[HSE06] Li4RuSbO6 (space group C2): calculated E_gap = 2.28 eV
[HSE06] NaLi₂Cl₃ (space group I4/mmm, tetragonal): calculated E_gap = 7.15 eV
[HSE06] Ba2Cu3O4Cl2 (space group I4/mmm): calculated E_gap = 2.06 eV
[HSE06] NpO(PO₄) (space group Pnma, orthorhombic): calculated E_gap = 3.28 eV